{"formula": "Ag2HgSnSe2Te2", "sg": "No. 42", "xc": "PBEsol", "Debye temperature ΘD from the average sound velocity [K]": 152.8}
{"formula": "BN", "sg": "P-6m2", "xc": "vdW-DF-cx", "remark": "doubtful: it includes the strain energy of another functional's geometry", "ΔHf [eV/atom]": -1.3, "measured": "BN (hexagonal, P63/mmc): formation enthalpy -254.4 kJ/mol (298 K)"}
{"formula": "Ca2La2Al3GaSi4", "sg": "Cm", "xc": "PET-OMAD-S (machine-learned potential)", "atomic volume [Å3/atom]": 22}
{"formula": "CaCu4In", "sg": "F-43m", "case": "+1.5% uniaxial strain along [001], other dimensions held", "xc": "PBEsol", "frequency of the lowest Γ-point optical mode (negative values denote imaginary frequencies) [cm^-1]": 101.2}
{"formula": "Ti3VC2N2", "sg": "No. 166", "xc": "HISS", "electronic density of states near the Fermi level (within about 0.2 eV) [states/eV per atom]": 0.257}
{"formula": "Ta2Hf2GeSi", "sg": "No. 99", "xc": "HSE06", "calculated band gap [eV]": 0.0}
{"formula": "Ta6NiPt3", "sg": "No. 38", "xc": "PBEsol", "remark": "doubtful: it relaxed to a cell whose proportions differ from the given one's by over 8%", "bulk modulus [GPa]": 236}
{"formula": "Ca3NbVO8", "sg": "No. 8", "xc": "HSE06", "atomic volume [Å3/atom]": 14}
{"formula": "Ru2NiAl3", "sg": "No. 164", "case": "pressure: 5 GPa", "xc": "HSE12s", "atomic volume [Å3/atom]": 12}
{"formula": "LaPtGe3", "sg": "No. 107", "xc": "r2SCAN+SOC", "atomic volume [Å3/atom]": 20}
{"formula": "FeTaCSe2", "sg": "No. 156", "xc": "r2SCAN+D3(BJ)", "calculated band gap [eV]": 0.0}
{"formula": "MnPt8", "sg": "No. 139", "xc": "vdW-DF-cx", "electronic density of states near the Fermi level (within about 0.2 eV) [states/eV per atom]": 1.238, "spin polarisation near the Fermi level [%]": 26.32, "maximum local spin moment [μB]": 3.749}